At the DFT (PBE) level, rhombohedral In4NP3 (R3m) (-3% strain along [1-100], no Poisson relaxation) shows an energy relative to the unstrained cell of 7.397 meV/atom and a uniaxial stress, positive in tension of -3.432 GPa.
According to DFT (PBE), a 2D sheet of ordered W0.5Mo0.5O3 (biaxial strain ε∥ = +3%) (remark: doubtful) has an energy relative to the unstrained cell of 26.92 meV/atom.
According to DFT (PBEsol), orthorhombic K3Nb2O9Ta (Amm2) (+4.5% equibiaxial strain in (100), other strain components zero) has an energy relative to the unstrained cell of 33.77 meV/atom and a mean in-plane stress, positive in tension of 7.721 GPa.
According to MACE-MPA-0 (machine-learned potential), orthorhombic Hf3SnZr4 (Pmm2) (ε_[001] = +4.5%, uniaxial) has an energy relative to the unstrained cell of 11.63 meV/atom and a uniaxial stress, positive in tension of 3.720 GPa.
According to LAK, orthorhombic PbSiSn2 (Pmm2) ((001) in-plane biaxial strain of +0.75%) has an energy relative to the unstrained cell of 0.809 meV/atom and a mean in-plane stress, positive in tension of 0.498 GPa.
According to SevenNet-0 (machine-learned potential), a 2D sheet of Cl2NiO2Sn (-0.75% uniaxial strain along the shortest lattice vector) has an energy relative to the unstrained cell of 0.337 meV/atom and a uniaxial stress, positive in tension of -0.632 N/m.
At the PET-MAD-S 1.6 (machine-learned potential) level, a 2D sheet of Hf2S2Se4Ta (biaxial strain ε∥ = +0.75%) shows an energy relative to the unstrained cell of 1.191 meV/atom and a mean in-plane stress, positive in tension of 0.651 N/m.
At the DFT (PBE) level, orthorhombic Al2O3 (Pna21) (under +1.5% shear between [001] and [010]) shows an energy relative to the unstrained cell of 0.652 meV/atom and a shear stress of 1.493 GPa.
According to r2SCAN+D3(BJ), rhombohedral P2PbSn (R3m) ((0001) in-plane biaxial strain of +1.5%) has an energy relative to the unstrained cell of 3.929 meV/atom and a mean in-plane stress, positive in tension of 1.337 GPa.
According to DFT (PBE), GeSiO4 (Cc) (+1.6% biaxial strain in the (001) plane, other dimensions held) has an energy relative to the unstrained cell of 1.552 meV/atom and a mean in-plane stress, positive in tension of 1.149 GPa.
According to DFT (PBEsol), Sc2InN3 (Immm) (+2.4% biaxial strain in the (001) plane, other dimensions held) has an energy relative to the unstrained cell of 18.98 meV/atom and a mean in-plane stress, positive in tension of 10.60 GPa.
At the r2SCAN meta-GGA level, tetragonal BaNb3O9Sr2 (P4/mmm) (+2.4% equibiaxial strain in (110), other strain components zero) (remark: doubtful) shows an energy relative to the unstrained cell of 18.43 meV/atom.
At the DFT (PBEsol) level, monoclinic ordered Sc0.75Al0.25N (C2/m) (-2.4% equibiaxial strain in (001), other strain components zero) shows an energy relative to the unstrained cell of 22.21 meV/atom and a mean in-plane stress, positive in tension of -15.00 GPa.
At the DFT (PBE) level, monoclinic AlGaO3 (Cm) (+2.25% equibiaxial strain in (001), other strain components zero) (remark: doubtful: it includes the strain energy of another functional's geometry) shows an energy relative to the unstrained cell of -2.704 meV/atom.
At the rigid-ion Morse (force field) level, Mg3ZnO4 (Cmmm) (+2.4% biaxial strain in the (001) plane) shows an energy relative to the unstrained cell of 11.28 meV/atom and a mean in-plane stress, positive in tension of 7.738 GPa.
At the r2SCAN meta-GGA level, orthorhombic PdPtSi2Ti2 (Pmn21) ((100) in-plane biaxial strain of +1%) shows an energy relative to the unstrained cell of 2.516 meV/atom and a mean in-plane stress, positive in tension of 2.868 GPa.
According to DFT (PBEsol), Ba2MnVO6 (Pmm2) (+3% biaxial strain in the (001) plane, other dimensions held) (remark: doubtful) has an energy relative to the unstrained cell of 18.60 meV/atom.
According to PET-MAD-S 1.6 (machine-learned potential), NbNi3 (Pmmn) (+2.4% biaxial strain in the (010) plane) has an energy relative to the unstrained cell of 16.32 meV/atom and a mean in-plane stress, positive in tension of 8.997 GPa.
At the rigid-ion Morse (force field) level, trigonal O9Sr3Ti2Zr (P-3m1) ((11-20) in-plane biaxial strain of -0.75%) shows an energy relative to the unstrained cell of 1.495 meV/atom and a mean in-plane stress, positive in tension of -2.525 GPa.
At the PBE+D3(BJ) level, monoclinic Cl4Hf (P2/c) (ε_[001] = -0.5%, uniaxial) shows an energy relative to the unstrained cell of 0.183 meV/atom and a uniaxial stress, positive in tension of -0.175 GPa.
According to DFT (PBE), monoclinic CsHg4K3Sb4 (P2/m) (ε_[100] = +1.5%, uniaxial) (remark: doubtful) has an energy relative to the unstrained cell of 0.713 meV/atom.
According to SevenNet-0 (machine-learned potential), rhombohedral CuGaO6Ti2 (R3) (ε_[1-100] = +0.8%, uniaxial) has an energy relative to the unstrained cell of 0.372 meV/atom and a uniaxial stress, positive in tension of 1.406 GPa.
At the PET-OMAD-S (machine-learned potential) level, tetragonal ordered Ta0.5Nb0.5Ru (P4/mmm) (+2.25% equibiaxial strain in (001), other strain components zero) shows an energy relative to the unstrained cell of 24.52 meV/atom and a mean in-plane stress, positive in tension of 10.74 GPa.
According to PET-OMAD-S+D3(BJ) (machine-learned potential), orthorhombic Br3Cl3Cs2GeSn (Pmmm) (+3% equibiaxial strain in (001), other strain components zero) has an energy relative to the unstrained cell of 11.40 meV/atom and a mean in-plane stress, positive in tension of 1.762 GPa.